Calculated properties

[transition-state theory on optB88-vdW//r²SCAN+rVV10] methylated amorphous SiO2 (a model of SiOCH), with 2.8 Si-CH3 and 1.4 OH per nm², reaction O-H* + RuCp2 → O-Ru(C5H5)* + CpH (RuCp2 = bis(cyclopentadienyl)ruthenium) at a full inhibitor layer of butylphosphonic acid (bound by BuPO3H2 + OH* → PC4H10O3* + H2O; 0.7 per nm²), 1.45 nm² cell, gas at 10 Pa (remark: not checked against measurements; one patch of a glass that a learned potential made; the slab may have a lower form; with estimated vibrations): log10 of the rate constant of the reaction from the adsorbed state in s⁻¹ (250 °C) = -9.6
[transition-state theory on rev-vdW-DF2//r²SCAN+rVV10] Mo (110), bare, reaction Mo(PhEt)2 → Mo(PhEt)* + PhEt* (Mo(PhEt)2 = bis(ethylbenzene)molybdenum) at a full inhibitor layer of pyridine (bound by pyridine → C5H4N* + ½ H2; 4.6 per nm²), supercell area 1.54 nm², p_gas = 10 Pa (remark: not checked against measurements; a structure isn't fully relaxed; a surface atom is drawn up, over an unknown barrier; from a constrained structure, not a true saddle; with estimated vibrations): log10 of the rate constant of the reaction from the adsorbed state in s⁻¹ (250 °C) = -52.4
[transition-state theory on rev-vdW-DF2//r²SCAN+rVV10] amorphous Al2O3 with 7.2 OH per 100 Å² of surface, reaction O-[C4H12NSi]* + AlMe2(OiPr) → O-AlMe(OiPr)* + [C4H12NSi]Me (AlMe2(OiPr) = isopropoxodimethylaluminium) at a full inhibitor layer of bis(dimethylamino)dimethylsilane (bound by SiMe2(NMe2)2 + H* → SiC4H12N* + C2H7N; 1.8 per nm²), less one molecule per cell,, supercell area 1.11 nm², p_gas = 10 Pa (remark: not checked against measurements; from a constrained structure, not a true saddle; one patch of a glass that a learned potential made; other bonds change too; the slab has a lower form; with estimated vibrations): log10 of the rate constant of the reaction from the adsorbed state in s⁻¹ (250 °C) = -3.7
[transition-state theory on rev-vdW-DF2//r²SCAN+rVV10] clean TiN(100) surface, reaction InCp → C5H4In* + H* (by C-H scission, on the surface's metal atoms; InCp = (cyclopentadienyl)indium), supercell area 1.16 nm², p_gas = 10 Pa (remark: this method missed its lab check on sticking probabilities; its electronic state is in doubt; with estimated vibrations): log10 of the rate constant of the reaction from the adsorbed state in s⁻¹ (250 °C) = -2.8
[transition-state theory on optB88-vdW//r²SCAN+rVV10] bare Ru(0001), reaction HfCl4 → HfCl3* + Cl* at a full inhibitor layer of methanesulfonic acid (bound by MeSO3H → CH3SO3* + ½ H2; 5.7 per nm²), 1.57 nm² cell, gas at 10 Pa (remark: not checked against measurements; from a constrained structure, not a true saddle; includes a rearrangement of the surface; the inhibitors move aside, over an unknown barrier; the top may be a constrained point on the way into the layer; with estimated vibrations): log10 of the rate constant of the reaction from the adsorbed state in s⁻¹ (250 °C) = -2.8
[transition-state theory on HSE06-D3(BJ)//r²SCAN+rVV10] amorphous HfO2 with 6.7 OH per 100 Å² of surface, reaction O-H* + HfCp(OMe)3 → O-Hf(C5H5)(OMe)2* + MeOH (HfCp(OMe)3 = (cyclopentadienyl)trimethoxohafnium) at a full inhibitor layer of bis(dimethylamino)dimethylsilane (bound by SiMe2(NMe2)2 + H* → SiC4H12N* + C2H7N; 1.7 per nm²), supercell area 1.19 nm², p_gas = 10 Pa (remark: not checked against measurements; from a constrained structure, not a true saddle; includes a rearrangement of the surface; one patch of a glass that a learned potential made; the top may be a constrained point on the way into the layer; with estimated vibrations): log10 of the rate constant of the reaction from the adsorbed state in s⁻¹ (250 °C) = -0.6
[transition-state theory on ωB97M-V//r²SCAN+rVV10] a-Si3N4 with 4.3 NH2/nm² and 4.3 NH/nm², reaction [C11H19O2]* + Ru(tmm)(CO)3 → [C11H19O2]Ru(tmm)(CO)2* + CO (Ru(tmm)(CO)3 = tricarbonyl(trimethylenemethane)ruthenium) at a full inhibitor layer of 2,2,6,6-tetramethyl-3,5-heptanedione (enol) (bound by Hthd + NH2* → C11H19O2* + NH3; 1.7 per nm²), less one molecule per cell,, supercell area 1.16 nm², p_gas = 10 Pa (remark: not checked against measurements; an unconfirmed saddle; its edge-sharing tetrahedra may be unusually reactive; one patch of a glass that a learned potential made; the reference layer relaxed to a lower form; the slab has a lower form; with estimated vibrations): log10 of the rate constant of the reaction from the adsorbed state in s⁻¹ (250 °C) = -7.4
[transition-state theory on rev-vdW-DF2//r²SCAN+rVV10] hydroxylated m-ZrO2(-111) slab carrying 4.5 bridging OH per nm², reaction HfCl4 → HfCl3* + Cl*, supercell area 1.33 nm², p_gas = 10 Pa (remark: this method missed its lab check on sticking probabilities; an unconfirmed saddle; includes a rearrangement of the surface; the saddle may be that of another motion; with estimated vibrations): log10 of the rate constant of the reaction from the adsorbed state in s⁻¹ (250 °C) = 0.4
[transition-state theory on rev-vdW-DF2//r²SCAN+rVV10] Si(100)-(2×1), with one Cl on each dimer atom, reaction SiH3Cl → SiH3* + Cl* (opening one of the surface's Si-Si bonds), 1.18 nm² cell, gas at 10 Pa (remark: this method missed its lab check on sticking probabilities; with estimated vibrations): log10 of the rate constant of the reaction from the adsorbed state in s⁻¹ (250 °C) = -15.4
[transition-state theory on optB88-vdW//r²SCAN+rVV10] W (110), bare, reaction imidazole → C3H3N2* + H* (by C-H scission), supercell area 1.13 nm², p_gas = 10 Pa (remark: r2SCAN+rVV10 missed its lab check on sticking probabilities; a lower path may exist): log10 of the rate constant of the reaction from the adsorbed state in s⁻¹ (250 °C) = 3.8
[transition-state theory on optB88-vdW//r²SCAN+rVV10] bare Cu(111), reaction ethanedithiol → HS* + C2H4* + HS* (in which further bonds part too; ethanedithiol = 1,2-ethanedithiol), 0.88 nm² cell, gas at 10 Pa (remark: r2SCAN+rVV10 missed its lab check on sticking probabilities; with estimated vibrations): log10 of the rate constant of the reaction from the adsorbed state in s⁻¹ (250 °C) = 7.9
[transition-state theory on optB88-vdW//r²SCAN+rVV10] amorphous TiO2 with 4.1 OH per 100 Å² of surface, reaction Ru(acac)3 → Ru(acac)2* + acac* (Ru(acac)3 = tris(acetylacetonato)ruthenium), supercell area 1.46 nm², p_gas = 10 Pa (remark: r2SCAN+rVV10 missed its lab check on sticking probabilities; a lower, reacted state exists; one patch of a glass that a learned potential made; with estimated vibrations): log10 of the rate constant of the reaction from the adsorbed state in s⁻¹ (250 °C) = -1.3
[transition-state theory on rev-vdW-DF2//r²SCAN+rVV10] 2×1 reconstruction of the Si0.5Ge0.5 (100) surface terminated with one chlorine per dimerized atom, reaction Ge2H6 → GeH2(GeH3)* + H*, supercell area 1.22 nm², p_gas = 10 Pa (remark: this method missed its lab check on sticking probabilities; a lower, reacted state exists; one random arrangement of the alloy; with estimated vibrations): log10 of the rate constant of the reaction from the adsorbed state in s⁻¹ (250 °C) = -2.7
[transition-state theory on rev-vdW-DF2//r²SCAN+rVV10] Pt (111), bare, reaction Si(nPr)(OMe)3 → Si(nPr)(OMe)2* + OMe* (Si(nPr)(OMe)3 = trimethoxy(propyl)silane), supercell area 1.07 nm², p_gas = 10 Pa (remark: this method missed its lab check on sticking probabilities; its electronic state is in doubt): log10 of the rate constant of the reaction from the adsorbed state in s⁻¹ (250 °C) = 3.7
[transition-state theory on HSE06-D3(BJ)//r²SCAN+rVV10] W native oxide, modeled as a-WO3 with 4.1 OH/nm², reaction O-H* + RuO4 → O* and (RuO4·H)*, supercell area 1.46 nm², p_gas = 10 Pa (remark: r2SCAN+rVV10 missed its lab check on sticking probabilities; one patch of a glass that a learned potential made; with estimated vibrations): log10 of the rate constant of the reaction from the adsorbed state in s⁻¹ (250 °C) = -0.2